Simulation summary

SnSi7 (P3m1), on the lattice of GeSi7
functional: DFT-PBEsol
density of states within about 0.2 eV of the Fermi level: 0.113 states/eV per atom

In2GaN3 (P-3m1, no. 164), (10-10) biaxial strain, ε = +0.75%
functional: GFN1-xTB (tight binding)
lowest optical phonon at the zone centre (negative if imaginary): 90.89 cm⁻¹

Ga6Te3Se2S, sheet, uniaxial strain εxx = +6%, x ∥ shortest lattice vector
functional: DFT-PBE
energy relative to the unstrained cell: 19.40 meV/atom
uniaxial stress, positive in tension: 2.997 N/m

NbMoRuCo (Pmmm, no. 47)
functional: MACE-MPA-0 (machine-learned potential)
volume: 14.6 Å³ per atom

WReS2Te2 (P-6m2, no. 187)
functional: DFT-r2SCAN
density of states within about 0.2 eV of the Fermi level: 0.284 states/eV per atom

Mn2AlSb (P21, no. 4)
functional: PET-OMat-S (machine-learned potential)
bulk modulus: 109 GPa

TiPS4, sheet, cell parameters taken from CrPS4
functional: DFT-PBEsol
work function: 4.90 eV

GeC (P3m1)
functional: DFT-r2SCAN
remark: without LO-TO splitting
top optical phonon: 791 cm⁻¹

Ge2SiN4 (P21/m, no. 11), +2% uniaxial strain parallel to [001]
functional: DFT-PBE
energy relative to the unstrained cell: 3.446 meV/atom
uniaxial stress, positive in tension: 4.709 GPa

ordered PdGe0.5Si0.5 (P4/mmm, no. 123)
functional: DFT-PBE
density of states within about 0.2 eV of the Fermi level: 0.499 states/eV per atom

Sr2TiMnO6 (Fm-3m, no. 225)
functional: DFT-PBE
remark: not the ground state
mean electron mass: 0.54 electron masses

KLaTi2O6 (Amm2, no. 38), +1% equibiaxial strain in (001), other strain components zero
functional: DFT-PBEsol
calculated band gap: 1.97 eV

ordered Sn1.5Ge0.5C (P3m1, no. 156), pressure: 6 GPa
functional: rVV10
volume: 19.2 Å³ per atom

AuAg (P-6m2)
functional: DFT-PBE
remark: doubtful
density of states within about 0.2 eV of the Fermi level: 0.303 states/eV per atom
energy relative to the CuPt type structure: 8.73 meV/atom

Zr4PtZn (C2/m, no. 12)
functional: PBE+rVV10L
calculated band gap: 0.00 eV

PbCdTe2 (R-3m), +0.5% biaxial strain in the (0001) plane
functional: PET-OMat-S (machine-learned potential)
energy relative to the unstrained cell: 0.308 meV/atom
mean in-plane stress, positive in tension: 0.325 GPa